Calculated properties

tetragonal Au₃V₂ (110) surface (space group P4/nmm, no. 129), 4.6 Å slab by DFT-r2SCAN (remark: not the ground state; doubtful) → work function Φ 4.51 eV
HfPdAgAl (space group F-43m), (110) surface, 6.8 Å film by DFT-PBEsol → work function Φ 4.29 eV
tetragonal Sb₂Ti₅Zn (101) surface (space group I4/mcm, no. 140), 6.9 Å slab by DFT-r2SCAN → work function Φ 3.73 eV
MoPd2Au2 (space group P-3m1), (10-10) surface, 9.7 Å film by r2SCAN+SOC → work function Φ 4.79 eV
InScSr, (100)-oriented slab, roughly 7 angstroms thick, using the ordered phase's crystallographic axes, outermost indium atoms replaced by aluminum by HSEsol → work function Φ 3.34 eV
tetragonal Ge₃IrSr (100) surface (space group I4mm, no. 107), 13.3 Å slab by DFT-r2SCAN → work function Φ 3.91 eV
AgF₄Pd, (100)-oriented slab, thickness ≈ 11 Å, indexed as {110} in the underlying tetragonal cell by HSE03 (remark: doubtful) → work function Φ 6.89 eV
tetragonal GeSc₅Te₄ (100) surface (space group I4/m, no. 87), 9.1 Å slab by DFT (LDA) → work function Φ 3.64 eV
IrPt2, (10-10) film, about 12 Å thick ({211} on the underlying cubic axes) by DFT-PBEsol → work function Φ 5.59 eV
Ti4NiZn (space group P4/mmm), (110) surface, 8.4 Å film by r2SCAN+rVV10 (remark: doubtful: the cells may be in different spin or electronic states, so their differences needn't come from the stated change) → work function Φ 4.15 eV
orthorhombic Au₂TiZn₂ (010) surface (space group Cmcm, no. 63), 8.6 Å slab by DFT-PBEsol → work function Φ 4.43 eV
BaIr₂Sn₂, (010)-oriented slab, ~12 Å thick, indexed on the ordered crystal's axes by DFT-PBEsol → work function Φ 3.83 eV
tetragonal Ge₂LaMnNb (100) surface (space group I-4m2, no. 119), 4.0 Å slab by rev-vdW-DF2 → work function Φ 3.88 eV
UCuSb2 (space group P4/nmm), (100) surface, 6.4 Å film by DFT (LDA) → work function Φ 4.11 eV
tetragonal Ag₄Ba₃La (110) surface (space group P4/mmm, no. 123), 11.1 Å slab by DFT-r2SCAN → work function Φ 2.37 eV
orthorhombic GaLa₂Te (001) surface (space group Cmcm, no. 63), 4.4 Å slab by DFT-r2SCAN → work function Φ 2.48 eV